First-principles data

r2SCAN+rVV10 predicts that La-substituted rutile TiO₂ with interstitial lithium (8-f.u. supercell, 1 La_Ti, 1 Li_i) (energetically preferred among sampled configurations, mechanically free, P1 structure) (remark: not checked against measurements; the rutile cell is partly reconstructed) has a share of O in the valence band edge of 0.97, a share of Ti in the conduction band edge of 0.94 and a share of O in the conduction band edge of 0.05. r2SCAN+rVV10 gives rutile TiO₂ ((110) film strained 50% of the way to the lattice of RhO2, space group Ima2) (remark: not checked against measurements) a share of O in the valence band edge of 0.99 and a share of Ti in the conduction band edge of 0.97.